Computed values

BaPa2O6 [P-3m1] / r2SCAN meta-GGA / energy of formation -3.8 eV per atom
BiMn2O2(PO4) [Pnma] / r²SCAN+U / volume 13 Å³ per atom
KNi6N2 [Fd-3m] / r²SCAN+rVV10 / energy of formation 0.1 eV per atom
LaBiOSe2 [R-3m] / r²SCAN+rVV10 / volume 25 Å³ per atom